{"formula": "CrB-type NbB", "xc": "DFT-HSE06", "remark": "without LO-TO splitting", "top zone-centre optical mode [cm-1]": 608}
{"formula": "La₃Al", "sg": "No. 221", "xc": "DFT-HSE06", "remark": "doubtful", "Fermi velocity averaged over the Fermi surface [10⁵ m/s]": 3.522}
{"formula": "TaRu2", "sg": "P63/mmc", "xc": "optPBE-vdW", "V/N [Å3/atom]": 15.4}
{"formula": "TaMo₇", "sg": "No. 123", "xc": "EAM (force field)", "polycrystalline shear modulus in the Voigt-Reuss-Hill approximation [GPa]": 116.8, "polycrystalline Young's modulus (Hill) [GPa]": 304.7, "elastic stiffness c11 [GPa]": 412.9, "elastic stiffness c12 [GPa]": 191.1, "elastic stiffness c13 [GPa]": 174.2, "elastic stiffness c33 [GPa]": 424.3}
{"formula": "Cs2K2OI2", "sg": "I4/mmm", "xc": "SCAN", "calculated band gap [eV]": 1.86}
{"formula": "Mg₄GaNbO₈", "sg": "No. 216", "xc": "DFT (LDA)", "calculated band gap [eV]": 3.55}
{"formula": "Zr4PtCu", "sg": "I422", "xc": "DFT-PBEsol", "V/N [Å3/atom]": 19.0}
{"formula": "Mg₃ZnO₄", "sg": "No. 156", "case": "+1% uniaxial strain along [0001]", "xc": "DFT-PBEsol", "V/N [Å3/atom]": 11.9}
{"formula": "Cd4Mg2Se5Te", "sg": "Cm", "xc": "DFT-HSE06", "calculated band gap [eV]": 1.90}
{"formula": "V₂Al₃", "sg": "No. 83", "xc": "DFT-r2SCAN", "mass density [g/cm3]": 4.261, "average distance from each atom to its closest neighbor [Å]": 2.606, "lattice constant a [Å]": 6.037, "cell parameter along the c axis [Å]": 3.910, "mean distance between the vanadium site and the 12 closest atoms [Å]": 2.724}
{"formula": "MgHg5S3Se3", "sg": "P3m1", "xc": "DFT-PBEsol", "elastic stiffness c44 [GPa]": 12.27, "Hill-averaged Poisson ratio": 0.377, "longitudinal sound speed in the polycrystalline material [km/s]": 3.216, "speed of sound (shear waves, polycrystal) [km/s]": 1.430, "elastic-constant Debye temperature TD [K]": 160.9}
{"formula": "Ti₆MoWCo₄", "sg": "No. 139", "xc": "PBEsol+DMFT", "largest long-lived d-shell local moment in the paramagnetic state [Bohr magnetons]": 0.275, "largest instantaneous d-electron local moment [Bohr magnetons]": 1.741, "QP mass enhancement": 1.300}
{"formula": "Nb₄PdAg", "sg": "No. 65", "xc": "optB88-vdW", "DOS within ~0.2 eV of EF [states/eV per atom]": 0.598}
{"formula": "Y₃AgZn₂", "sg": "No. 164", "xc": "PET-OMAD-S (machine-learned potential)", "incompressibility [GPa]": 63}
{"formula": "CaMn₂As₂", "sg": "No. 164", "xc": "DFT-PBEsol", "remark": "not the ground state", "V/N [Å3/atom]": 18.1}
{"formula": "Ti₄ZrRh", "sg": "No. 123", "xc": "PET-OMat-S (machine-learned potential)", "polycrystalline shear modulus in the Voigt-Reuss-Hill approximation [GPa]": 40.17, "polycrystalline Young's modulus (Hill) [GPa]": 107.6, "elastic stiffness c11 [GPa]": 172.5, "elastic stiffness c12 [GPa]": 80.30, "elastic stiffness c13 [GPa]": 94.64, "elastic stiffness c33 [GPa]": 126.1}